Simulation summary

amorphous In0.59Si0.28Ga0.13O1.64 | r²SCAN with HSE06's shift (remark: a learned potential made the glass) | refractive index at 633 nm 1.886
amorphous Si0.71B0.24Ti0.05O1.88 | r²SCAN with HSE06's shift (remark: a learned potential made the glass) | refractive index at 633 nm 1.466
amorphous Zn0.64In0.3Sn0.06O1.21 | r²SCAN with HSE06's shift (remark: a learned potential made the glass) | refractive index at 633 nm 2.173
amorphous Ga0.26Zn0.26Al0.24Sn0.24O1.49 | r²SCAN with HSE06's shift (remark: a learned potential made the glass) | refractive index at 633 nm 1.913
amorphous Zn0.68Sn0.2Hf0.12O1.32 | r²SCAN with HSE06's shift (remark: a learned potential made the glass) | refractive index at 633 nm 2.056
amorphous Si–C–H (32 at.% Si, 63 at.% C and 5 at.% H, mass density 2.841 g cm⁻³) | r²SCAN with HSE06's shift (remark: a learned potential made the glass; this method failed a lab check: refractive index) | refractive index at 633 nm 2.977
amorphous C29B27N23H21 at 2.396 g/cm³ | r²SCAN with HSE06's shift (remark: a learned potential made the glass; this method failed a lab check: refractive index) | refractive index at 633 nm 2.399
amorphous C49Si43H8 at 2.507 g/cm³ | r²SCAN with HSE06's shift (remark: a learned potential made the glass; this method failed a lab check: refractive index) | refractive index at 633 nm 2.694
amorphous Sn0.5Zn0.22Mg0.17Al0.11O1.555 | r²SCAN with HSE06's shift (remark: a learned potential made the glass) | refractive index at 633 nm 1.967
amorphous Si0.46C0.44N0.1 (mass density 2.823 g cm⁻³) | r²SCAN with HSE06's shift (remark: a learned potential made the glass; this method failed a lab check: refractive index) | refractive index at 633 nm 2.662
amorphous H37N23O10Si30 (mass density 2.432 g cm⁻³) | r²SCAN with HSE06's shift (remark: a learned potential made the glass; this method failed a lab check: refractive index) | refractive index at 633 nm 1.912
amorphous Si62La17Al16Y5 oxynitride with 40% N | r²SCAN with HSE06's shift (remark: a learned potential made the glass) | refractive index at 633 nm 1.874
amorphous Zn60Ga23Hf17 oxide | r²SCAN with HSE06's shift (remark: a learned potential made the glass) | refractive index at 633 nm 1.988
amorphous Zn0.69W0.19Sn0.12O1.5 | r²SCAN with HSE06's shift (remark: a learned potential made the glass) | refractive index at 633 nm 2.061
amorphous Zn0.66In0.2Si0.14O1.24 | r²SCAN with HSE06's shift (remark: a learned potential made the glass) | refractive index at 633 nm 1.959
amorphous Zn0.8Sn0.2O1.2 | r²SCAN with HSE06's shift (remark: a learned potential made the glass) | refractive index at 633 nm 2.076
amorphous Zn0.67W0.2In0.13O1.465 | r²SCAN with HSE06's shift (remark: a learned potential made the glass) | refractive index at 633 nm 2.055
amorphous B0.5N0.5 (mass density 2.152 g cm⁻³) | r²SCAN with HSE06's shift (remark: a learned potential made the glass; this method failed a lab check: refractive index) | refractive index at 633 nm 1.967
amorphous H42Si24C23N11 at 2.406 g/cm³ | r²SCAN with HSE06's shift (remark: a learned potential made the glass; this method failed a lab check: refractive index) | refractive index at 633 nm 2.220
amorphous Zn40B24Ge18Si18 oxide | r²SCAN with HSE06's shift (remark: a learned potential made the glass) | refractive index at 633 nm 1.699
amorphous Si0.5B0.28La0.17Y0.05OxNy (N/(N+O) = 0.4) | r²SCAN with HSE06's shift (remark: a learned potential made the glass) | refractive index at 633 nm 1.824
amorphous N0.55Si0.3B0.15 (mass density 2.854 g cm⁻³) | r²SCAN with HSE06's shift (remark: a learned potential made the glass; this method failed a lab check: refractive index) | refractive index at 633 nm 2.053
amorphous C0.46Si0.35B0.11N0.08 (mass density 2.866 g cm⁻³) | r²SCAN with HSE06's shift (remark: a learned potential made the glass; this method failed a lab check: refractive index) | refractive index at 633 nm 2.938
amorphous Zn0.67Ga0.2In0.07Sn0.06O1.195 | r²SCAN with HSE06's shift (remark: a learned potential made the glass) | refractive index at 633 nm 2.025
amorphous B5C95 (mass density 3.159 g cm⁻³) | r²SCAN with HSE06's shift (remark: a learned potential made the glass; this method failed a lab check: refractive index) | refractive index at 633 nm 2.958
amorphous In0.58Ga0.42O1.5 | r²SCAN with HSE06's shift (remark: a learned potential made the glass) | refractive index at 633 nm 2.035
amorphous B–C–N–H (44 at.% B, 7 at.% C, 41 at.% N and 8 at.% H, mass density 2.928 g cm⁻³) | r²SCAN with HSE06's shift (remark: a learned potential made the glass; this method failed a lab check: refractive index) | refractive index at 633 nm 2.226
amorphous Ga52Mg25Zn15Ge8 oxide | r²SCAN with HSE06's shift (remark: a learned potential made the glass) | refractive index at 633 nm 1.860
amorphous Zr0.5Bi0.35Nb0.15O1.9 | r²SCAN with HSE06's shift (remark: a learned potential made the glass) | refractive index at 633 nm 2.297
amorphous B48H46N6 at 1.757 g/cm³ | r²SCAN with HSE06's shift (remark: a learned potential made the glass; this method failed a lab check: refractive index) | refractive index at 633 nm 2.261
amorphous B35Si26H25N14 at 2.157 g/cm³ | r²SCAN with HSE06's shift (remark: a learned potential made the glass; this method failed a lab check: refractive index) | refractive index at 633 nm 2.909
amorphous B35H46O9Si10 (mass density 1.782 g cm⁻³) | r²SCAN with HSE06's shift (remark: a learned potential made the glass; this method failed a lab check: refractive index) | refractive index at 633 nm 2.257